First-principles data

gallium zinc oxide (amorphous, 5 Ga per 1 Zn), O atom (bonded to 2 Ga and 1 Zn; 3.04 Å from the defect) at interstitial H (charge -1; as a hydroxyl; nearest metals Zn at 2.3 Å, Ga at 2.3 Å, Ga at 2.4 Å, Ga at 2.7 Å and Ga at 3.0 Å) by HSE06 on r2SCAN geometries (remark: such values missed their lab check; a learned potential made the glass; metals trap two of the electrons; includes a lasting rearrangement of the glass) → quadrupole coupling C_Q of ¹⁷O 5.66 MHz
CH3 adsorbed on Si-terminated CoSi2(111) precovered with 5.4 CH3 per nm², 1.12 nm² cell by optB88-vdW//rev-vdW-DF2 (remark: the same calculation in rev-vdW-DF2 missed its lab check on clean surfaces; the surface itself rearranges; the layer rearranges into a lower form than its reference) → adsorption energy (negative if bound) -2.65 eV, change in adsorption energy from the clean surface (positive if weaker) -0.33 eV
amorphous phase of In-Ga-Zn-O with 1:3:6 cation stoichiometry, hydroxyl's O at an O vacancy holding two H (charge +2) by DFT-r2SCAN (remark: such values missed their lab check; a learned potential made the glass; some sites aren't minima in HSE06; some sites include a lasting rearrangement of the glass) → size of the quadrupole coupling C_Q of ¹⁷O (mean over 8 sites) 5.50 MHz, size of the quadrupole coupling C_Q of ¹⁷O (lowest of 8 sites) 4.34 MHz, size of the quadrupole coupling C_Q of ¹⁷O (highest of 8 sites) 7.38 MHz, scatter (1σ) of the size of the quadrupole coupling C_Q of ¹⁷O (over 8 sites) 1.13 MHz
EtOH adsorbed on Ge(110), with one H on each top Ge atom, coverage 0.74 per nm², intact by rev-vdW-DF2//r2SCAN+rVV10 (remark: not checked against measurements) → adsorption energy (negative if bound) -0.23 eV
hydrogen interstitial (H_i) in a-In-Sn-Zn-O with In:Sn:Zn = 3:1:2, 145-atom supercell, sample 5 by DFT-r2SCAN (remark: a learned potential made the glass; not checked against measurements; the RPA puts such levels lower in energy; the trap may ionise in a larger cell) → transition level below conduction band (+1/-1, between each charge's most stable site) -0.99 eV
Si(100)-(2×1) surface with one NH2 and one H per dimer (all NH2 on the same side of the dimer row), etch step (*Si)2(*SiH)Si(NH2) + HCl(g) → (*Si)2(*SiH)SiCl + NH3(g) (HCl replacing NH2), simulation cell of 1.18 nm² by HSE06-D3(BJ)//r2SCAN+rVV10 (remark: r2SCAN+rVV10 missed its lab check on barriers; a higher saddle may lie on the way; the saddle covers only a later part of the step) → transition-state energy (relative to the separated reactants) -0.52 eV
atomic fluorine incorporated interstitially just below the (110)-oriented W surface, 10.5 F/nm² adlayer (6 per cell), weakest-bound atom placed in its most stable position at most 2.15 Å beneath the surface, all others adsorbed by rev-vdW-DF2 → largest displacement of a host atom (in the cell, from all its F atoms together) 0.70 Å, strain energy of the host lattice (in the cell, from all its F atoms together) 3.52 eV
Ca atom inserted into amorphous HfO2, charge state +2, EF at midgap, averaged over the lowest-energy site of each cell by PBEsol on r2SCAN geometries (remark: not checked against measurements; a learned potential made the glass; this method may prefer other sites) → solution energy (against bulk Ca) -3.96 eV, solution energy (against a free Ca atom) -6.06 eV
amorphous In-Ga-Zn oxide (In:Ga:Zn = 1:2:1), O atom (bonded to 1 In, 2 Ga and 1 Zn; 3.46 Å from the defect) at interstitial H (charge +1; as a hydroxyl; nearest metals In at 2.6 Å, Zn at 2.7 Å, In at 2.8 Å, Zn at 2.9 Å and In at 3.0 Å) by DFT-r2SCAN (remark: not checked against measurements; a learned potential made the glass; without the cell's charged background, about 0.2 eV higher per unit of positive charge; with the core hole its sign may differ) → initial-state O 1s binding-energy shift (relative to its element's mean in the defect-free film) -0.10 eV, initial-state O 1s binding-energy shift (relative to the same atom without the defect) -0.06 eV
cubic Y2O3, complex of a N-for-O substitution and a N-for-O substitution (NO–NO), charge +1, spin 1/2, about C2 symmetry, nucleus: Y with 4 O at 2.25 Å and 2 N at 2.27 Å, 2.27 Å from the atom with the most spin by DFT-HSE06 → net spin on the atom (in its Voronoi cell) -0.004 electrons, net s spin on the atom (in its PAW sphere) -0.001 electrons, net p spin on the atom (in its PAW sphere) -0.006 electrons, net d spin on the atom (in its PAW sphere) -0.008 electrons, net f spin on the atom (in its PAW sphere) 0.002 electrons
MgO, complex of a N-for-O substitution and a N-for-O substitution (NO–NO), energetically preferred configuration in each charge state by DFT-HSE06 (remark: the supercell may bias an open shell's anisotropy; not checked against measurements) → transition level above the valence band top at a hydrostatic volume change of -1.5% (+2/-1) 2.270 eV, transition level above the valence band top at a hydrostatic volume change of +1.5% (+2/-1) 2.345 eV, transition level above the valence band top at -2% biaxial strain in the (001) plane in the most favourable orientation (+2/-1) 2.203 eV, transition level above the valence band top at +2% biaxial strain in the (001) plane in the most favourable orientation (+2/-1) 2.374 eV, transition level above the valence band top at -1% strain under uniaxial stress along [110] in the most favourable orientation (+2/-1) 2.268 eV, transition level above the valence band top at +1% strain under uniaxial stress along [110] in the most favourable orientation (+2/-1) 2.308 eV
reaction Ru(C2H5)Cp(CO)2* → Ru(cyclo[CCHCHCHCH])(C2H5)(CO)2* + H* on Ru(10-15) precovered with 8.9 O per nm², in-plane cell area 1.69 nm² by r2SCAN+rVV10//rev-vdW-DF2 (remark: the same calculation in rev-vdW-DF2 missed its lab check on clean surfaces' barriers; the layer rearranges into a higher form than its reference, and a lower one may exist; the layer has a lower arrangement that the search missed; the search may have missed a lower arrangement of the layer) → activation barrier from the adsorbed reactant 0.71 eV